amorphous aluminum silicon boron oxide (Si/(Al+Si+B) = 0.25, B/(Al+Si+B) = 0.07); r2SCAN (remark: a learned potential made the glass); static dielectric constant 6.85
amorphous IGTO (Sn:Ga:In = 56:23:21); r2SCAN+rVV10 (remark: a learned potential made the glass); density 6.278 g/cm³; Young's modulus 116 GPa; mean coordination of the cations 5.58; mean bond length 2.056 Å; formation energy -1.80 eV/atom
amorphous Sn58Ga22Hf14In6 oxide; r2SCAN with HSE06's shift (remark: a learned potential made the glass); calculated Tauc gap 2.79 eV; refractive index at 633 nm 2.036
amorphous Ti-Si-Te-O (cation ratio Ti:Si:Te = 60:33:7); r2SCAN (remark: a learned potential made the glass); static dielectric constant 13.7